r2SCAN run on GaNb3N6 in Cmc21 finished: volume per atom = 10.7 Å^3/atom
an optimally tuned hybrid (PBE-based) run on Lu₂MgSnO₆ in P2₁/c, #14 finished: optimally tuned αSR = 28.0 %, mean-square spread of the Wannier orbital chosen for optimal tuning = 1.12 Å²
PBEsol run on MgTi₂CN₂ in P3̄m1, #164 finished: shear modulus of elasticity = 172 GPa, Young's modulus E = 412 GPa
r2SCAN+rVV10 run on PtO2(NO2)(NO3) in P312 finished: volume per atom = 12.3 Å^3/atom
r2SCAN run on Li4SrIn4Ge4 in P-3m1, (10-13) surface finished: E_vac − EF = 3.77 eV
r2SCAN+rVV10 run on Cu₂ZnAs₂ in P4̄2₁m, #113 finished: volume per atom = 17.1 Å^3/atom
r2SCAN run on Mn7Ir2Ga in I41/amd finished: shear modulus of elasticity = 76 GPa, Young's modulus E = 186 GPa
r2SCAN run on Zr2W2Mn3 in P6/mmm finished: volume per atom = 16.2 Å^3/atom